Calculated properties

* RuO2 (ruthenia) [#136], C bound to the O vacancy: r2SCAN+rVV10 on rescaled r2SCAN geometries (remark: not checked against measurements; run without spin, though r2SCAN would give the crystal moments) log10 of the vacancy-to-host-atom ratio at which half of the carbon is trapped at 100 °C -38.3, log10 of the vacancy-to-host-atom ratio at which half of the carbon is trapped at 400 °C -21.4, log10 of the vacancy-to-host-atom ratio at which half of the carbon is trapped at 800 °C -13.6